r²SCAN ΔSCF on r²SCAN+rVV10 geometries run on aminated monoclinic HfO2(001), with 3.8 bridging NH2 and 3.8 bridging OH per nm², surface Hf atom (bonded to 5 O and N, and to F of the adsorbate; 1.2 Å below the adsorbate-free surface's top heavy atom) beside intact adsorbed MoF6, coverage 0.95 per nm² (remark: its lab check passed, but had no case like this; the surface is metastable, as it has a lower form; at best metastable, as a reacted form is lower; less sure for a transition metal in a compound) finished: XPS chemical shift of Hf 4f7/2 from the substrate component = -0.13 eV, initial-state contribution to the Hf 4f7/2 core-level shift relative to the substrate peak = -0.29 eV, Hf 4f7/2 XPS shift due to final-state effects, measured from the substrate's own peak = 0.16 eV